Computed values

Hf2WSiC4 [P3m1] / GGA-PBEsol / density of states N(E) averaged over approximately EF ± 0.2 eV 0.457 states/eV per atom